Simulation summary

We ran r2SCAN+rVV10 on the etch step (*Ge)(*GeCl)(*Si)SiCl → the surface without it + SiCl2(g) (SiCl2 leaving, with its neighbour's Cl; once the site has reacted with 1 Cl2) on clean Si$_{0.5}$Ge$_{0.5}$(100) p(2×2) with asymmetric dimers (cell area 1.22 nm²) (remark: its k-points omit Γ, so the gap may be too wide; one random arrangement of the alloy) and found that its E$_{HOMO}$ (slab, before reaction, vs. vacuum) is -5.67 eV and its vacuum-aligned LUMO level of the starting slab is -5.00 eV.

We ran PBEsol on substitutional Au (Nb site) at the 1/2⟨111⟩ dislocation of screw character in cubic Nb (Im$\bar{3}$m, #229) (b = 1/2⟨111⟩, ξ ∥ ⟨111⟩, defect repeated periodically every 8.5 Å along the line) and found that its shortest interatomic distance to Au at the core is 2.81 Å, its net charge of Au at the dislocation core from Löwdin population analysis is 0.65 e, its distance r from the core center, most stable site is 8.9 Å and its excess Voronoi volume of its most stable site in the clean dislocation core is -0.6 %.